Calculated properties

Compound, Case, Functional, Remark, C IAO charge (ground state) [e]
SiO2 on the polar faces of 4H-SiC (model 3), "added C atom (bonded to 1 O at 1.28 Å, 1 C at 1.40 Å and 1 Si at 2.12 Å; 0.4 Å into the amorphous SiO2 from the interface at the C face (000-1) of 4H-SiC) at interstitial C (charge 0; 0.4 Å into the amorphous SiO2 from the interface at the C face (000-1) of 4H-SiC) in a stack", DFT-HSE06, one small model of the interface; a lower structure may be missing, 0.10